First-principles data

crystal & case & functional & energy of the highest occupied state referenced to the atom-side vacuum level [eV] & bottom empty electronic level, measured from the vacuum level on the side where the atom sits [eV] \\
\hline
one Ag atom on a free-standing 1H-MoS₂ monolayer with a top-bottom S vacancy pair at the closest possible separation & where it lands, in a periodic sheet of 79 atoms & r²SCAN+rVV10 & -5.06 & -4.50 \\